Calculated properties

Compound, Symmetry, Functional, Result
CuInHfTe3, P21/m, r2SCAN+rVV10 shifted to the HSE06 gap, refractive index at long wavelengths 3.91; electronic permittivity 15.3; refractive index at 589 nm 4.70; birefringence at long wavelengths 0.458; birefringence at 589 nm 0.594; onset of direct absorption at 1 per μm 0.68 eV
Hf₂Rh₅GaB₂, P4/mbm, DFT-r2SCAN, nearest neighbours (Rh–B) 2.22 Å; nearest neighbours (Hf–B) 2.59 Å; nearest neighbours (Rh–Ga) 2.62 Å
KEu(CO₃)₂, C2/c, DFT-r2SCAN, nearest neighbours (C–O) 1.27 Å; nearest neighbours (Eu–O) 2.36 Å; nearest neighbours (K–O) 2.79 Å
Cs₂Zn₃GeP₄, C222, r2SCAN+rVV10, "electrons per atom (filled shells, Ge 4p) 2.5; electrons per atom (filled shells, P 3p) 4.4; band centre from the valence band top (filled shells, P 3p) -2.45 eV"
Y2Ag2Se3S, Cm, DFT-r2SCAN, mean Bader basin volume (Ag) 21.1 Å³; mean Bader basin volume (Y) 14.9 Å³; mean Bader basin volume (Se) 30.5 Å³; mean Bader basin volume (S) 27.6 Å³
MgTi2O4, P1, r2SCAN+U, mean Bader basin volume (Mg) 4.9 Å³; mean Bader basin volume (Ti) 8.5 Å³; mean Bader basin volume (O) 14.0 Å³
NbSn, P2₁3, DFT-r2SCAN, "electrons per atom (filled shells, Nb 4d) 4.4; band centre from the Fermi level (filled shells, Nb 4d) -1.85 eV; electrons per atom (filled shells, Sn 5s) 1.3; band centre from the Fermi level (filled shells, Sn 5s) -7.65 eV; electrons per atom (filled shells, Sn 5p) 2.7; band centre from the Fermi level (filled shells, Sn 5p) -2.91 eV"
Fe₇PtN₂, Fm-3m, DFT-r2SCAN, states at Fermi level with spin-orbit coupling 0.40 per eV per atom; cohesive energy with spin-orbit coupling 4.83 eV/atom